First-principles data

crystal & case & method & remark & Hf 4f binding-energy shift from gaseous HfF₄ (Fermi-level reference for the solid, vacuum-level reference for the gas) [eV] \\
\hline
m-HfO₂(010) with TiN(001) top and bottom electrodes & Hf atom (bonded to 4 O at 2.04 to 2.17 Å, 1 C at 2.07 Å and 1 N at 2.32 Å; bonded to the added C; 2.3 Å into the monoclinic HfO2(010) from the electrode's outer plane) at interstitial C (2.1 Å into the monoclinic HfO2(010) from the electrode's outer plane) in a stack & r²SCAN ΔSCF & atoms' shifts narrowly missed their lab check; one small model of the interface; the stack has a lower, rebuilt form; includes a wider rearrangement of the stack; atoms move off their sites; the oxide's binding energies are probably too high & -9.49 \\